Calculated properties

Compound & Case & Theory & Remark & Result \\
\hline
amorphous Al$_{2}$O$_{3}$ with 7.2 OH per 100 Å² of surface & reaction MoCl5 → MoCl4* + Cl* at a full inhibitor layer of hexanethiol (bound by HexSH + OH* → C6H13S* + H2O; 4.5 per nm²), less one molecule per cell,, 1.11 nm² surface unit cell & r2SCAN+rVV10 & one patch of a glass that a learned potential made; the slab has a lower form & Bader charge of the reacting Al atom at the transition state 2.54 e; Bader charge of the reacting O atom at the transition state -1.33 e; Bader charge of the reacting Mo atom at the transition state 2.17 e; Bader charge of the reacting Cl atom at the transition state -0.64 e \\
α-cristobalite SiO$_{2}$(101) at a hydroxyl coverage of 4.9 nm⁻² (one OH per silanol Si) & reaction O-AlCl2* + OH → O-AlCl(OH)* + Cl (ligand's substitution by a radical; following O-H* + AlCl3 → O-AlCl2* + HCl; the grafted Al is bonded to one O and one OH of the surface), 1.63 nm² surface cell & r2SCAN+rVV10 & charges from the smooth valence density & Bader charge of the reacting Al atom at the transition state 2.48 e; Bader charge of the reacting Cl atom at the transition state -0.34 e; Bader charge of the reacting O atom at the transition state -1.17 e \\
non-crystalline AlOF & ligand transfer F* + SiHCl(CH3)2 → Cl* + SiHF(CH3)2, which hands Cl to a top Al atom (originally bonded to 4 F and 2 O), surface unit cell of 1.39 nm² & r2SCAN+rVV10 & one site of one small amorphous model; the starting site has a lower form & Bader charge of the reacting Al atom at the transition state 2.62 e; Bader charge of the reacting F atom at the transition state -0.91 e; Bader charge of the reacting Si atom at the transition state 2.91 e; Bader charge of the reacting Cl atom at the transition state -0.79 e \\
non-crystalline AlF$_{3}$ & ligand transfer F* + Si(CH3)4 → CH3* + SiF(CH3)3, which hands CH3 to a top Al atom (originally bonded to 5 F), surface unit cell of 1.39 nm² & r2SCAN+rVV10 & one site of one small amorphous model & Bader charge of the reacting Al atom at the transition state 2.62 e; Bader charge of the reacting F atom at the transition state -0.91 e; Bader charge of the reacting Si atom at the transition state 2.91 e; Bader charge of the reacting C atom at the transition state -0.77 e \\